DFT results

Crystal	System	Functional	Remark	Calculated band gap (counting any defect levels) [eV]
cubic rocksalt (B1) AlN with lithium and tantalum substituting 12.5% and 12.5% of the cations, respectively	relaxed lattice parameters and positions (zero stress), one Al36Li6Ta6N48 SQS, no configurational averaging	LDA	the same calculation in HSE06 missed its lab check	0.8